Computed values

Formula, Symmetry, Case, Method, Remark, Result, measured
Ga, I-43d, "+1.6% uniaxial strain along [111], other dimensions held", r²SCAN, -, D(E) averaged from about 0.2 eV below to about 0.2 eV above E_F 0.382 states/eV per atom; strain energy E_s 0.623 meV atom⁻¹; σ_uniaxial (tensile > 0) 1.333 GPa, -
Re5Ni, Cmmm, at 7.5 GPa, GGA-PBEsol, -, D(E) averaged from about 0.2 eV below to about 0.2 eV above E_F 0.762 states/eV per atom, -
In2AlNSb2, #156, at 2 GPa, RPBE, -, D(E) averaged from about 0.2 eV below to about 0.2 eV above E_F 0.195 states/eV per atom, -
Sn2Si3C4Ge, #8, +2% biaxial strain in the (001) plane, r²SCAN, "doubtful: the k-mesh, or the interpolation on it, may be too coarse", D(E) averaged from about 0.2 eV below to about 0.2 eV above E_F 0.083 states/eV per atom, -
Ag2CuAl, P3m1, at 2.5 GPa, r²SCAN, "doubtful: the k-mesh, or the interpolation on it, may be too coarse", D(E) averaged from about 0.2 eV below to about 0.2 eV above E_F 0.186 states/eV per atom; average v_F 10.99 10⁵ m/s, -
WSiC2, P63mc, -, GGA-PBEsol, -, D(E) averaged from about 0.2 eV below to about 0.2 eV above E_F 0.366 states/eV per atom, -
HfTiN, Cmmm, -, GGA-PBEsol, -, D(E) averaged from about 0.2 eV below to about 0.2 eV above E_F 0.450 states/eV per atom, -
Zr4C3N, #221, -, GGA-PBE, -, D(E) averaged from about 0.2 eV below to about 0.2 eV above E_F 0.202 states/eV per atom, -
TaPt2S6, C2/m, -, optB88-vdW, -, D(E) averaged from about 0.2 eV below to about 0.2 eV above E_F 0.526 states/eV per atom, -
HfMoSe3Te, #156, +3.38% shear strain between [11-20] and [0001], optB88-vdW, -, D(E) averaged from about 0.2 eV below to about 0.2 eV above E_F 0.309 states/eV per atom; strain energy E_s 0.567 meV atom⁻¹; τ_shear 0.215 GPa, -
La2TiRuO6, #123, at 2 GPa, r²SCAN, -, D(E) averaged from about 0.2 eV below to about 0.2 eV above E_F 0.258 states/eV per atom, -
LiTi3S6, #164, +3% biaxial strain in the (0001) plane, PBE+D3(BJ), -, D(E) averaged from about 0.2 eV below to about 0.2 eV above E_F 0.458 states/eV per atom; strain energy E_s 16.42 meV atom⁻¹; average in-plane stress (σ_xx + σ_yy)/2 (tensile > 0) 4.923 GPa, -
MoReS4, #187, -, GGA-PBE, -, D(E) averaged from about 0.2 eV below to about 0.2 eV above E_F 0.574 states/eV per atom, -
Pb3SiC2, #156, at 0.5 GPa, GGA-PBEsol, -, D(E) averaged from about 0.2 eV below to about 0.2 eV above E_F 0.287 states/eV per atom, -
BiMnO3, R3m, -, GGA-PBE, -, D(E) averaged from about 0.2 eV below to about 0.2 eV above E_F 0.133 states/eV per atom; near-E_F spin polarization 99.99 %; maximum atom-resolved spin moment 3.681 μ_B, "BiMnO3 (monoclinic perovskite, C2): ordered moment 3.2 μB (for Mn, 20 K, neutron powder diffraction)"
ZrMoN2, P-6m2, "+3% biaxial strain in the (0001) plane, other dimensions held", GGA-PBEsol, -, D(E) averaged from about 0.2 eV below to about 0.2 eV above E_F 0.260 states/eV per atom; average v_F 2.210 10⁵ m/s; strain energy E_s 38.50 meV atom⁻¹; average in-plane stress (σ_xx + σ_yy)/2 (tensile > 0) 18.23 GPa, -
Hf4ZrN5, I4/mmm, -, DFT-LDA, -, D(E) averaged from about 0.2 eV below to about 0.2 eV above E_F 0.299 states/eV per atom, -
Ni2GeSi, P21/m, -, MS2, -, D(E) averaged from about 0.2 eV below to about 0.2 eV above E_F 0.272 states/eV per atom, -
beta-LiPb, #221, "-3.6% uniaxial strain along [110], other dimensions held", revPBE, -, D(E) averaged from about 0.2 eV below to about 0.2 eV above E_F 0.361 states/eV per atom; average v_F 13.28 10⁵ m/s; strain energy E_s 4.747 meV atom⁻¹; σ_uniaxial (tensile > 0) -2.108 GPa, -
HfWN2, #187, +3% uniaxial strain along [1-100], GGA-PBE, -, D(E) averaged from about 0.2 eV below to about 0.2 eV above E_F 0.327 states/eV per atom, -
ordered Zr0.5Ti0.5N, #187, -, DFT-LDA, -, D(E) averaged from about 0.2 eV below to about 0.2 eV above E_F 0.266 states/eV per atom, -
VNbSe4, #65, "+2% biaxial strain in the (001) plane, other dimensions held", DFT-LDA, -, D(E) averaged from about 0.2 eV below to about 0.2 eV above E_F 0.774 states/eV per atom; maximum atom-resolved spin moment 0.000 μ_B, -
ZrRuSi, #189, -, GGA-PBEsol, -, D(E) averaged from about 0.2 eV below to about 0.2 eV above E_F 0.464 states/eV per atom, -
SrFe2P2, #139, on the lattice of SrFe2As2, GGA-PBE, -, D(E) averaged from about 0.2 eV below to about 0.2 eV above E_F 0.467 states/eV per atom, -